Calculated properties

Compound & Space group & System & Theory & Remark & Surface energy γ [J m-2] \\
\hline
AuCrTe$_2$(10$\bar{1}$0) & R$\bar{3}$m & 3.4 Å thin film & HSE & doubtful: it includes the strain energy of another functional's geometry & 0.48 \\
Sr$_2$IrZn(11$\bar{2}$0) & R3m & 19.5 Å thin film & HSE & doubtful: it includes the strain energy of another functional's geometry & 0.68 \\